DFT results

Q: What does PBEsol on r2SCAN geometries give for Y impurity in ZrSi₂ (Cmcm) (rich limits from the elemental reference phases or the onset of spontaneous vacancy formation, neglecting secondary compound phases) (remark: the same calculation in r2SCAN missed its lab check)?
A: The equilibrium activation energy for diffusion by the Zr vacancy mechanism, relative to its most stable site (Zr-rich limit) is 8.84 eV and the equilibrium Ea for Zr-vacancy-assisted diffusion from the ground-state site, Si-rich is 6.56 eV.

Task: estimate the RPBE on r2SCAN geometries result for Sc impurity in ZrB₂ (P6/mmm) (rich limits from the elemental reference phases or the onset of spontaneous vacancy formation, neglecting secondary compound phases) (remark: the same calculation in r2SCAN missed its lab check; may not be converged with the cell's size; this route is in doubt).
Answer: equilibrium activation energy for diffusion by the Zr vacancy mechanism, relative to its most stable site (Zr-rich limit) 10.91 eV and equilibrium Ea for Zr-vacancy-assisted diffusion from the ground-state site, B-rich 7.92 eV